Calculated properties

* the reaction MoF5* + Al* → MoF4* + AlF* on Mo(110): harmonic transition-state theory on r2SCAN+rVV10//rev-vdW-DF2 (remark: the same calculation in rev-vdW-DF2 missed its lab check on barriers; only an estimate, as no saddle converged) log10 of the forward rate constant in s⁻¹ (200 °C, per site at unit coverages) 7.1, log10 of the forward rate constant in s⁻¹ (300 °C, per site at unit coverages) 8.0, log10 of the forward rate constant in s⁻¹ (400 °C, per site at unit coverages) 8.7, log10 of the backward rate constant in s⁻¹ (300 °C, per site at unit coverages) -3.4
* a-InGaZnO4 (cooling rate 270 K/ps), O atom (bonded to 1 In and 2 Ga; 2.35 Å from the defect) at an O vacancy (charge 0; the missing O was bonded to 1 In, 2 Ga and 1 Zn; nearest metals Ga at 1.5 Å, Zn at 1.7 Å, Ga at 2.4 Å, In at 2.5 Å and In at 3.5 Å): HSE06 on r2SCAN geometries (remark: such values missed their lab check; a learned potential made the glass) quadrupole coupling C_Q of ¹⁷O 5.86 MHz
* dissociation of adsorbed CH3O into adsorbed HCHO and H on Rh(111): rev-vdW-DF2 (remark: this method missed its lab check) activation barrier from the adsorbed reactant 0.58 eV
* bare Cu(111) versus amorphous Ta2O5 with 4.7 OH per nm², initial uptake of (cyclopentadienyl)tris(dimethylamido)hafnium with no inhibitor, precursor at 10 Pa: transition-state theory on r2SCAN+rVV10 (no better than guessing on published processes) (remark: this method missed its lab check on sticking probabilities; first steps on ideal surfaces, not a film's selectivity; one patch of a glass that a learned potential made; the slab has a lower form; this approach missed its lab check on selectivity; uptake on Cu(111) may be too high; uptake on Ta2O5 may be too high) log10 of the uptake rate on Cu(111) over that on Ta2O5 (150 °C) 0.0, log10 of the uptake rate on Cu(111) over that on Ta2O5 (250 °C) -0.1, log10 of the uptake rate on Cu(111) over that on Ta2O5 (350 °C) -0.8
* Si–C bond cleavage in the SiC or SiCO cluster model Si(OH)3-CH2SiH3 by HF in aqueous solution, 1 M etchant, 3 more waters treated explicitly, direct channel with no intermediate adduct, distinct from the lowest-lying path found: ωB97M-V/SMD//B3LYP-D4 (remark: this method missed its lab check) Gibbs energy barrier at 25 °C (largest rise from the reactants or any minimum reached first) 165.9 kJ/mol
* gaseous AlCl3(SMe2)⁺, doublet, in loosely held pieces, cation of: trichloro(dimethyl sulfide)aluminium: ωB97X-D3(BJ) shortest Al-Cl distance 2.036 Å, Al-S distance 3.879 Å
* amorphous MoO3 with 4.1 OH/nm² (model of the native oxide on Mo), reaction O-H* + MoO2Cl2 → O-MoO2Cl* + HCl, in-plane cell area 1.46 nm², pressure of the gas 10 Pa: transition-state theory on r2SCAN+rVV10 (remark: this method missed its lab check on sticking probabilities; an upper limit; from a constrained structure, not a true saddle; one patch of a glass that a learned potential made; with estimated vibrations) log10 of the net rate per site in s⁻¹, ignoring competing reactions (150 °C) -1.7, log10 of the net rate per site in s⁻¹, ignoring competing reactions (250 °C) -1.5, log10 of the net rate per site in s⁻¹, ignoring competing reactions (350 °C) -1.3, log10 of the net rate per site in s⁻¹, ignoring competing reactions (450 °C) -1.1
* elemental silicon-I, magnesium at an interstitial site, minimum-energy geometry along the jump path: r²SCAN (remark: this method missed its lab check) relaxation volume (charge +2, Fermi level at the valence band top) 14.1 Å³, relaxation volume (charge +2, Fermi level at the conduction band bottom) 8.4 Å³
* zinc-blende ZnSe [F-43m], Si on Se's site: DD-RSH-CAM distance from the Si atom to its nearest neighbour, Se (charge +4) 2.41 Å, displacement of the Si atom from the lattice site (charge +4) 2.10 Å, distance from the Si atom to its nearest neighbour, Se (charge +3) 2.35 Å, displacement of the Si atom from the lattice site (charge +3) 1.69 Å, distance from the Si atom to its nearest neighbour, Se (charge +2) 2.38 Å, displacement of the Si atom from the lattice site (charge +2) 1.18 Å
* CsCl-type RhAl(110) / about 10 Å of melt-quenched TaN / CsCl-type RhAl(110) junction, best of 3 small samples by total energy, bottom/middle/top order, close-packed rows ∥ close-packed rows: r²SCAN (remark: a learned potential made the glass) net Bader charge per area of the lower RhAl 0.9 e/nm², net Bader charge per area of the TaN 1.7 e/nm², net Bader charge per area of the upper RhAl -2.6 e/nm²
* ZnTe [F-43m], P on Te's site, in the growth that favours it most, with chemical potentials relative to the elements of -0.38 eV for P and -0.89 eV for Te: r2SCAN+rVV10 with HSE06 band edges (remark: not checked against measurements) formation energy with Fermi level at valence band top (charge +1) 1.71 eV, formation energy with Fermi level at valence band top (charge -1) 1.10 eV, formation energy with Fermi level in mid gap -0.07 eV
* a-LaAlO3, reaction La-O + NH3 → La-NH2 + H-O of one molecule with one La-O bond, one representative site: d(La–O) = 2.59 Å, attacked La neighbors 7 O, leaving O neighbors 1 Al + 3 La, ∠La–O–X = 92°, 99°, 102° from this bond: PBE0-D3(BJ) on r2SCAN+rVV10 geometries (remark: barely checked against measurements; a learned potential made the glass; other bonds change too; probably about 0.2 eV too low, to judge by coupled cluster on molecules; the search is unsure in glasses with a metal; a higher saddle may lie on the way) transition-state energy (relative to the free gas and the empty glass) 1.97 eV, activation barrier (from the molecule's lowest state beside the bond) 1.89 eV